First-principles data

At the r2SCAN+rVV10 level, C12H17NO3S (P-1, no. 2) shows a valence-band separation E_v1 − E_v2 of 0.00 eV.
At the r2SCAN level, CsZn2(BO3)Cl2 (R32, no. 155) shows an electric field gradient V_zz at Cs of -1.13 ×10²¹ V/m², an electric field gradient asymmetry η at the cesium nucleus of 0.00, a modulus of the cesium nuclear quadrupole coupling e²Qq/h of 0.094 MHz, a highest-frequency Cs NQR line of 0.020 MHz, an electric field gradient V_zz at Zn of 1.14 ×10²¹ V/m² and an electric field gradient asymmetry η at the zinc nucleus of 0.00.
At the r2SCAN level, ZrV5P3 (P21/m, no. 11) shows a Zr 4d projected DOS at the Fermi level (states/eV per Zr atom) of 0.47, a V 3d projected DOS at the Fermi level (states/eV per V atom) of 0.58 and a P 3p projected DOS at the Fermi level (states/eV per P atom) of 0.065.
At the r2SCAN+rVV10 level, RbNbS6 (Cc) shows an electric field gradient V_zz at Rb of 3.36 ×10²¹ V/m², an electric field gradient asymmetry η at the rubidium nucleus of 0.47, a modulus of the rubidium nuclear quadrupole coupling e²Qq/h of 10.8 MHz, a highest-frequency Rb NQR line of 5.62 MHz, an electric field gradient V_zz at Nb of 3.73 ×10²¹ V/m² and an electric field gradient asymmetry η at the niobium nucleus of 0.69.